When cubic perovskite SrCoO3 (Pm-3m) is calculated with r²SCAN, the shear modulus is 78 GPa and the Young's modulus is 201 GPa.

When Cd2O7Os2 (No. 227) is calculated with r²SCAN, the shear modulus is 92 GPa and the Young's modulus is 236 GPa.